DFT results

| Compound | Space group | System | Functional | Remark | Result |
|---|---|---|---|---|---|
| InAl₃P₄ | #215 | aluminum-site hafnium, alloy with an ordered atomic arrangement | DD-RSH-CAM | a further charge may be stable; this method missed its lab check | highest stable charge q 1 e; lowest thermodynamically stable charge state 0.00 e |
| decomposition of Al(CH₃)₃* to Al(CH₃)₂* + CH₃* on CH₂CHCH₂-covered Al/Co-terminated CoAl(110) at 3.3 CH₂CHCH₂/nm² | - | 0.91 nm² surface supercell | optB88-vdW//rev-vdW-DF2 | this method puts whole depositions too far uphill | reaction energy at infinite separation of the adsorbed species -0.92 eV |
| clean m-HfO₂(-111) | - | surface Hf atom (bonded to 6 O, and to O of the adsorbate; 1.1 Å below the adsorbate-free surface's top heavy atom) beside reacted SOCl2 (split into ClOS (on Hf and O) and Cl (on Hf)), at a coverage of 0.76/nm² | r2SCAN ΔSCF on r2SCAN+rVV10 geometries | its lab check passed, but had no case like this; other products may be lower; less sure for a transition metal in a compound | XPS chemical shift of Hf 4f7/2 from the substrate component 0.24 eV; initial-state contribution to the Hf 4f7/2 core-level shift relative to the substrate peak 0.16 eV; Hf 4f7/2 core-level shift from the substrate line (final-state part only) 0.08 eV |
| N-incorporated SiO₂ on Si(001) | - | O atom (bonded to 1 P at 1.63 Å and 1 Si at 1.63 Å with an angle of 126°; bonded to the added P; 4.4 Å into the amorphous SiO2 from the other interface) at a Si dangling bond (backed by three O) with P in place of the Si (charge 0; 5.9 Å into the amorphous SiO2 from the interface) in a stack | r2SCAN ΔSCF on HSE06 geometries | atoms' shifts narrowly missed their lab check; one small model of the interface | defect-induced shift in the O 1s binding energy of the same atom 0.09 eV |
| HZO | #7 | zirconium-site yttrium neighboring the hydrogen interstitial, polar orthorhombic phase, Hf and Zr in alternate (001) planes, charge -1, spin 1/2, about C1 symmetry, nucleus: Zr with 7 O at 2.05 to 2.25 Å, 3.53 Å from the atom with the most spin | PBEsol on HSE06 geometries | not checked against measurements; this charge is never the stable one | C_Q(⁹¹Zr) -22.8 MHz |
| clean InAs(001)-β2(2×4) | - | reaction Ga(C2H5)3(g) → Ga(C2H5)2* + C2H5* (dissociative adsorption) at the two atoms of one dimer (bare As and bare As), the dimer is a top one, 2.96 nm² cell | transition-state theory on rev-vdW-DF2//r2SCAN+rVV10 | r2SCAN+rVV10 missed its lab check on barriers | log₁₀ of the first-order rate constant for reaction from the adsorbed state, in s⁻¹, at 400 °C 4.9; log₁₀ of the first-order rate constant for reaction from the adsorbed state, in s⁻¹, at 550 °C 6.3; log₁₀ of the first-order rate constant for reaction from the adsorbed state, in s⁻¹, at 700 °C 7.3 |
| SiH3CH3 adsorbed on Si-terminated NbSi2(10-12) precovered with 16.9 Nb per nm² | - | 1.53 nm² cell | rev-vdW-DF2 | an adsorbed state may be short-lived; it may split as it lands; the layer has a lower arrangement that the search missed; the layer is metastable | nearest surface Nb distance from adsorbate C 2.67 Å; nearest surface Nb distance from adsorbate H 1.91 Å; nearest surface Nb distance from adsorbate Si 2.62 Å; longest intra-adsorbate C-H bond length 1.13 Å; length of the C–Si bond in the adsorbed state 1.96 Å; longest intra-adsorbate Si-H bond length 1.72 Å |
| amorphous In-Zn oxide (In:Zn = 1:5) | - | O atom (bonded to 4 Zn; 3.93 Å from the defect) at interstitial H (charge -1; as a hydroxyl; nearest metals Zn at 2.4 Å, Zn at 2.4 Å, Zn at 2.4 Å, Zn at 2.6 Å and Zn at 2.7 Å) | r²SCAN | such values missed their lab check; a learned potential made the glass; metals trap two of the electrons, and in HSE06 such forms are almost never as stable as charge +1; includes a lasting rearrangement of the glass; the sign means little, as η is near 1 | ¹⁷O NMR quadrupolar coupling parameter C_Q -1.48 MHz; EFG asymmetry parameter η 0.97 |
| alpha-aluminum oxide | - | aluminum-site calcium neighboring oxygen-site fluorine, defect charge +1, electron spin 1/2, point symmetry ~C1 | HSE | - | total aluminum spin population -0.01 electrons; total calcium spin population 0.01 electrons; total fluorine spin population 0.00 electrons; total oxygen spin population 1.00 electrons |
| •C≡C3 dangling-bond defect centered on a top-layer Si site near the SiO₂/4H-SiC{0001} interface (model 4) | - | 0.9 Å into the 4H-SiC from interface 1, the Si face, (0001), of 4H-SiC against SiO2, total charge 0, reaction: C-H + NH3 → C-NH2 + H2 | RPBE | one path at one site in one model; the bonds that change differ from those named; not checked against measurements | forward reaction barrier 4.02 eV; reverse barrier 2.92 eV; total-energy change from initial to final state 1.10 eV |
| amorphous InGaZnO_x (In/Ga/Zn molar ratio 1/1/4) | - | O atom (bonded to 1 Ga and 2 Zn; to 1 Ga and 3 Zn without the defect; 3.80 Å from the defect) at interstitial H (charge -1; as a hydroxyl; nearest metals Zn at 2.5 Å, Zn at 2.5 Å, In at 2.7 Å, Zn at 2.7 Å and Zn at 2.8 Å) | r²SCAN | not checked against measurements; a learned potential made the glass; metals trap two of the electrons, and in HSE06 such forms are almost never as stable as charge +1; includes a lasting rearrangement of the glass; without the cell's charged background, about 0.2 eV higher per unit of positive charge; with the core hole its sign may differ | initial-state O 1s binding energy relative to the average for oxygen in the defect-free film -0.47 eV; O 1s binding energy shift in the initial-state approximation, relative to the same atom without the defect -0.74 eV |
| Ta2C | P-3m1 | Na migration by the interstitial mechanism | PBEsol on r2SCAN geometries | not checked against measurements | in-plane migration barrier, (001) plane 1.86 eV; E_m (3D), upper bound 4.23 eV; formation energy of the highest transition state for Na migration, referenced to bulk Na 10.19 eV |